Calculated properties

| Formula | Symmetry | Case | Theory | Remark | Result |
|---|---|---|---|---|---|
| Gd_Hf–V_O complex at the 180° (010) domain wall in orthorhombic Pca2_1 Hf0.5Zr0.5O2 | - | with tetragonal displacements inverted across the wall and no slip of the polar layers, giving local Pbca order, alternating cation planes normal to c, defect associate of charge +1 occupying (0, 0, 0) and (0.25, -0.25, -0.25) in reduced coordinates of the nonpolar parent, 3-fold oxygen site, 53 Å² of wall per associate, wall motion taking oxygen across the cation plane | PBEsol on r2SCAN+rVV10 geometries | not checked against measurements; the defect partly reverses its neighbours; the defect changes its form as the wall passes; a layer can be half reversed, so the wall's places are only nominal; the defect's form is only metastable; a well on the path isn't counted; uncorrected for its images' field, which can attract the wall | barrier for the wall to step through the defect (easier direction) 0.963 eV; barrier for the wall to step through the defect (harder direction) 1.180 eV; highest overall climb for the wall to pass the defect (easier direction) 1.221 eV; highest overall climb for the wall to pass the defect (harder direction) 1.435 eV |
| gas-phase reaction Rh(iPr-amd)(C2H4)2 → Rh(iPr-amd)(C2H4) + C2H4 | - | iPr-amd: N,N'-diisopropylacetamidinato | a collision-limit estimate on PBE0-D3(BJ) | not checked against measurements | log10 of an upper bound on the high-pressure rate constant in s⁻¹ (200 °C) 2.8; log10 of an upper bound on the high-pressure rate constant in s⁻¹ (300 °C) 5.7; log10 of an upper bound on the high-pressure rate constant in s⁻¹ (400 °C) 7.6 |
| Al(CH3CH(CH3)O)(CH3)* on Al-terminated γ-TiAl(110) | - | - | rev-vdW-DF2 | this method missed its lab check | formation energy (against Al(s), CH4(g), H2O(g) and H2(g)) 0.15 eV |
| the gas-phase reaction NiF2 + H2 → NiHF + HF | - | - | transition-state theory on r2SCAN-D4//PBE0-D3(BJ) | not checked against measurements; the saddle lies below the separated products; oxidative addition wasn't searched | log10 of the rate per molecule in s⁻¹ under 100 Pa of the co-reactant (200 °C) -2.4; log10 of the rate per molecule in s⁻¹ under 100 Pa of the co-reactant (300 °C) -1.1; log10 of the rate per molecule in s⁻¹ under 100 Pa of the co-reactant (400 °C) -0.2 |
| single adatom of Ru on the Cu(100) substrate capped with one pseudomorphic Co layer | - | - | r2SCAN+rVV10 | this method missed its lab check on metal adatoms; the adatom is metastable, as it's lower once it enters or rearranges the surface; the added element's arrangement is assumed | adsorption energy from the free atom (negative if bound) -5.493 eV |
| second transition state in the aqueous cleavage of the Si-O bond of Si(OH)3-OSn(OH)3 (a cluster model of a silicate of Sn) by F⁻ | - | 3 further explicit waters, etchant at 1 mol/L, associative path; at this point: 2 H transfers | ωB97M-V/SMD//B3LYP-D4 | - | Si-O Wiberg bond order (bond to the leaving group) 0.57; intrinsic atomic orbital charge on the central Si 1.90 e; intrinsic atomic orbital charge on the leaving O -0.97 e |
| NbCl5 adsorbed on hydroxylated m-ZrO2(-111), 4.5 bridging OH nm⁻² | - | molecular adsorbate, areal density 0.75 nm⁻² | ωB97M-V//r2SCAN+rVV10 | not checked against measurements; a bond of the surface opens | adsorption energy (negative if bound) -3.17 eV |
| reaction Ti(C6H6)2(g) + Si2Cl6(g) + 3 H2(g) → TiSi2(s) + 2 C6H6(g) + 6 HCl(g) | - | - | rev-vdW-DF2 | this method missed its lab check, putting depositions too far uphill | electronic reaction energy 2.78 eV; reaction free energy with each gas at 1 bar (200 °C) 0.69 eV; reaction free energy with each gas at 1 bar (300 °C) 0.26 eV; reaction free energy with each gas at 1 bar (400 °C) -0.17 eV |
| aqueous H2O2 oxidation of the Si–H bond in the SiGe model cluster Si(GeH3)2(SiH3)–H | - | multistep oxidation in 1 M etchant with 3 extra explicit solvent waters | LC-ωPBE-D3(BJ)/SMD//B3LYP-D4 | this method missed its lab check | Gibbs energy barrier at 25 °C (largest rise from the reactants or any minimum reached first) 165.0 kJ/mol; log10 of the Eyring rate per bond in s⁻¹ (25 °C, 1 mol/L of etchant) -16.1 |
| formation of HBr* and Al* from AlBr* and H* on Mo(110) | - | - | rev-vdW-DF2 | this method puts whole depositions too far uphill | reaction energy (each species adsorbed separately) 2.01 eV |
| elemental ruthenium (Ru) | P63/mmc | Sb replacing Ru at the coherent twin interface with (10-11) twin plane | RPBE on r2SCAN geometries | not checked against measurements | segregation energy (on the tighter site in the fault plane, negative if bound) -0.308 eV |
| methylated amorphous SiO2 (a model of SiOCH), with 2.8 Si-CH3 and 1.4 OH per nm² | - | tetrakis(dimethylamido)titanium adsorbed, 1.45 nm² cell | r2SCAN+rVV10 | one patch of a glass that a learned potential made; the slab may have a lower form | change in the cell's dipole moment on adsorption (positive if its positive end points outward) 0.42 e Å; zero-point correction to the adsorption energy 0.05 eV; harmonic entropy of adsorption (250 °C, 1 bar) -218 J/(mol K) |
| a-In-Zn-O (In:Zn = 1:5) containing an O_i defect | - | at a site where it rests at charge 0 as a peroxide ion, with O bonded to Zn at 1.96 Å, Zn at 2.01 Å, Zn at 2.17 Å, and O bonded to Zn at 2.05 Å, In at 2.20 Å | DFT (r2SCAN) | a learned potential made the glass; not checked against measurements, and a related check on crystals missed; a single hole may be bound too weakly; one site in one model; a lower form of another sort isn't counted | transition level below conduction band (0/-1) 0.37 eV; transition level below conduction band (-1/-2) 0.59 eV; transition level above valence band (0/-1) 0.46 eV; transition level above valence band (-1/-2) 0.24 eV |
| bixbyite In2O3 | Ia-3 | interstitial Pt | HSE06 + a hydrogenic model with r2SCAN's band mass | a lower state may be missing; spin-orbit coupling matters here, and is left out; less sure for a partly filled d or f shell; the host's gap may be too narrow; this method missed its lab check | transition level above valence band (+2/+1) 2.51 eV; transition level below conduction band (+2/+1) 0.10 eV; transition level above valence band (+1/0) 2.58 eV; transition level below conduction band (+1/0) 0.03 eV |
| gas-phase reaction In(SiCl3)Cl2 → InCl2 + SiCl3 | - | - | PBE0-D3(BJ) | not checked against measurements | bond dissociation enthalpy at 298 K 233.6 kJ/mol; reaction entropy at 298 K and 1 bar 167 J/(mol K) |
| the reactant complex of the gas-phase protolysis TiCpCl3 + HCOOH → Ti(HCOO)CpCl2 + HCl | - | singlet | r2SCAN-D4//ωB97X-D3(BJ) | not checked against measurements | enthalpy at 298 K relative to the separated reactants -28.1 kJ/mol |
| non-crystalline In–Ga–Zn oxide with [In]:[Ga]:[Zn] = 4:2:3 | - | Zn atom (bonded to 4 O; 3.11 Å from the defect) at an O vacancy (charge +2; the missing O was bonded to 1 In, 2 Ga and 1 Zn; nearest metals In at 2.2 Å, Ga at 2.2 Å, Ga at 2.4 Å, Zn at 3.1 Å and Ga at 3.2 Å) | DFT (r2SCAN) | not checked against measurements; a learned potential made the glass; the structure isn't a minimum in HSE06; without the cell's charged background, about 0.2 eV higher per unit of positive charge; with the core hole its sign may differ | initial-state Zn 1s binding-energy shift (relative to its element's mean in the defect-free film) -0.31 eV; initial-state Zn 1s binding-energy shift (relative to the same atom without the defect) -0.27 eV |
| the gas-phase dissociative electron attachment e⁻ + VOF3 → VF3 + O⁻ | - | - | B2GP-PLYP-D3(BJ)//ωB97X-D3(BJ) | not checked against measurements | thermochemical threshold energy at 0 K 4.87 eV |
| the transition state of the gas-phase ligand exchange NbF5 + Al(CH3)3 → Nb(CH3)F4 + Al(CH3)2F | - | singlet path, step 2 of 2 | ωB97X-D3(BJ) | - | Al-F distance (bond that the reaction forms) 1.73 Å; Al-F Mayer bond order (bond that the reaction forms) 0.76 |
| an isolated pair of neutral Mg and Sc atoms | - | lowest electronic state found, classical scattering by the repulsive part of the potential, Mg striking Sc at rest, by laboratory energy | scalar-relativistic r2SCAN | not checked against measurements | nuclear stopping cross section (at 154 eV) 222 eV Å²; nuclear stopping cross section (at 462 eV) 343 eV Å²; nuclear stopping cross section (at 1541 eV) 508 eV Å²; nuclear stopping cross section (at 4622 eV) 659 eV Å² |
| V_O + H near the interface of a-Al2O3 on a-InGa3Zn2O8 | - | a-InGa3Zn2O8 side of interface 1, d = 2.6 Å | DFT (r2SCAN) | one site in one model; one charge is only metastable; the glass itself may hold the carrier; the passivant doesn't stay bonded at the defect; includes a wider rearrangement of the stack; the same calculation in HSE06 missed its lab check | transition level above valence band of amorphous InGa3Zn2O8 (+3/+1) 1.74 eV |
| polar orthorhombic (Pca21) Hf0.5Zr0.5O2 with La on 6.25% of the cation sites, Al on 6.25% of the cation sites and compensating vacancies on 3.12% of the O sites | - | stress-free, one quasi-random Hf14Zr14La2Al2O62 cell | HSE06 on r2SCAN+rVV10 geometries | not checked against measurements; the polar phase is strongly distorted | calculated band gap (counting any defect levels) 5.16 eV |
| diffusion of the Al vacancy along the Σ7 (321)[-111] symmetric tilt grain boundary in CsCl-type RuAl | - | - | DFT-PBEsol | not checked against measurements; not relaxed in its magnetic state | migration barrier in the easiest direction minus the bulk's 0.07 eV; migration barrier in the easiest direction minus the bulk's, plus the segregation energy -1.51 eV |
| single F atom inserted into amorphous TiSi | - | most favorable site in a single supercell, 1.98, 2.12, 2.20 and 2.26 Å from nearby Ti atoms, zero-point energy not included | RPBE on rescaled r2SCAN geometries | not checked against measurements; a most stable site has a host atom moved to another place, and a lower one may have been missed; a learned potential made the glass | solution energy at the most stable site (per atom, from F2 gas) -2.53 eV |
| isolated H⁰–F⁰ atom pair | - | lowest electronic state obtained, classical binary collision, repulsive part of the potential only, energy in the centre-of-mass frame | scalar-relativistic ωB97M-V | not checked against measurements | momentum-transfer cross section (at 100 eV) 0.362 Å²; momentum-transfer cross section (at 300 eV) 0.156 Å²; momentum-transfer cross section (at 1000 eV) 0.0423 Å² |
| extra Sb atom in organosilicate glass (SiCOH), CH2 bridge fraction 25% | - | charge state 0, averaged over the lowest-energy site in each cell | DFT (r2SCAN) | not checked against measurements; the glass is a bond-switching model | solution energy (against bulk Sb) 2.01 eV; solution energy (against a free Sb atom) -0.53 eV |
| a-InGaZnO4 model prepared by cooling at 270 K/ps | - | Ga atom (bonded to 4 O; 3.88 Å from the defect) at an O vacancy holding one H (charge +1; as H on metal; the missing O was bonded to 1 Ga and 3 Zn; nearest metals Ga at 1.8 Å, Zn at 2.1 Å, Zn at 2.3 Å, Zn at 2.8 Å and Zn at 2.9 Å) | LAK on r2SCAN geometries | such values missed their lab check; a learned potential made the glass; the sign means little, as η is near 1 | quadrupole coupling C_Q of ⁷¹Ga 10.3 MHz |
| sapphire (aluminum(III) oxide) | - | Al monovacancy (V_Al), charge -1, spin 1, about C1 symmetry, nucleus: Al with 6 O at 1.76 to 2.08 Å, 1.94 Å from the atom with the most spin, mean of 2 alike | DD-PBE0 on HSE06 geometries | the isotropic part lacks core polarization | isotropic ²⁷Al hyperfine coupling a -7.75 MHz; axial ²⁷Al hyperfine coupling b (A∥ = a + 2b) 0.69 MHz |
| interstitial H in the GeO2/Ge(001) interface region | - | d = 0.8 Å from interface 1 into a-GeO2, bonding: 1 O (q = +1), 1 O (q = -1) | hybrid DFT (HSE06) | one site in one model | net spin moment (charge state +1) 0.00 μB; length of the H atom's shortest bond, to O (charge state +1) 1.014 Å; intrinsic atomic orbital (IAO) charge of the H atom (charge state +1) 0.38 e |
| interstitial C at the (110) twin boundary in MnP-type NiSi | - | one solute atom per 0.68 nm² | DFT-PBEsol | not checked against measurements | segregation energy from an interstitial site in bulk NiSi (negative if bound) (most stable site) -0.73 eV |
| wurtzite zinc monoxide | P63mc | substitutional Cr impurity at the Zn site (Cr_Zn), charge +2, spin 1, about C3v symmetry, nucleus: O with 1 Cr at 1.79 Å and 3 Zn at 2.11 Å, 1.79 Å from the atom with the most spin | r2SCAN on HSE06 geometries | - | quadrupole coupling eQVzz/h of ¹⁷O -2.14 MHz; net spin on the atom (in its Voronoi cell) 0.033 electrons |
| reaction Al(CH3CH(CH2)CH3)2* + TiCpCl3* → Al(CH3CH(CH2)CH3)2Cl* + TiCpCl2* on Al-terminated Al3Ti(110) | - | - | optB88-vdW//rev-vdW-DF2 | this method puts whole depositions too far uphill | reaction energy (each species adsorbed separately) -0.83 eV |